We ran r²SCAN+D3(BJ)-ATM on rhombohedral Y4N3(11-20) surface in #166 (5.2 Å film) and found that its electronic density of states near the Fermi level (within about 0.2 eV) is 0.676 states/eV per atom.